Simulation summary

1. ZrSe₅ (No. 63): PET-OMAD-S+D3(BJ) (machine-learned potential) ΔEf -0.69 eV/atom
2. MgVO₃ (No. 63): LAK (remark: doubtful: it includes the strain energy of another functional's geometry) ΔEf -2.92 eV/atom
3. SbPS₃ (No. 31): PET-OMAD-S (machine-learned potential) (remark: doubtful: it includes the strain energy of another functional's geometry) ΔEf -0.15 eV/atom
4. Ag₂HgSiSe₄ (No. 31): GGA-PBEsol ΔEf -0.24 eV/atom
5. MgYIr₄ (No. 216): LAK ΔEf -0.61 eV/atom
6. HfZrPt₂AlBi (No. 82): GGA-PBEsol ΔEf -0.89 eV/atom
7. InBN₂ (No. 122): GGA-PBEsol ΔEf -0.38 eV/atom
8. Zr₂PdAl₃ (No. 194): GGA-PBEsol ΔEf -0.71 eV/atom
9. Al₆P₅As (No. 21): HSE ΔEf -0.72 eV/atom
10. Ti₆RhNi₅ (No. 12): BEEF-vdW (remark: doubtful: it includes the strain energy of another functional's geometry) ΔEf -0.40 eV/atom
11. AgHg₃BiO₆ (No. 167): r2SCAN+D3(BJ) (remark: doubtful: it includes the strain energy of another functional's geometry) ΔEf -0.54 eV/atom
12. Fe8Pt (I4/mmm): PET-OMat-S (machine-learned potential) ΔEf -0.04 eV/atom
13. Ca₄CdCu₃O₈ (No. 139): r²SCAN ΔEf -1.99 eV/atom
14. CsMnF₄ (No. 85): GGA-PBEsol ΔEf -2.64 eV/atom
15. Sn₃Pb₃O₈ (No. 6): SevenNet-0 (machine-learned potential) (remark: doubtful: it relaxed to a cell whose proportions differ from the given one's by over 8%) ΔEf -1.12 eV/atom
16. SrCa₂Cr₃Ni₃P₆ (No. 22): WC (remark: doubtful: it includes the strain energy of another functional's geometry) ΔEf -0.82 eV/atom
17. WPt₂Ni₂ (No. 12): SevenNet-0 (machine-learned potential) (remark: doubtful: it relaxed to a cell whose proportions differ from the given one's by over 8%) ΔEf -0.30 eV/atom
18. Sc₄SnSbTe₂ (No. 10): HSE ΔEf -1.14 eV/atom
19. PtSTe (No. 11): vdW-DF2 (remark: doubtful: it includes the strain energy of another functional's geometry) ΔEf -0.11 eV/atom
20. La₂Mn₄RhB₄ (No. 69): r²SCAN ΔEf -0.34 eV/atom
21. SrPtGe (No. 198): r2SCAN+D3(BJ)+SOC ΔEf -0.97 eV/atom
22. Y2Zn2Al (P4/mbm): r²SCAN ΔEf -0.45 eV/atom
23. ZnGePAs (No. 9): GGA-PBEsol ΔEf -0.17 eV/atom
24. La₄Pt₆ZnHgSn₈ (No. 121): PET-MAD-S 1.6 (machine-learned potential) ΔEf -0.85 eV/atom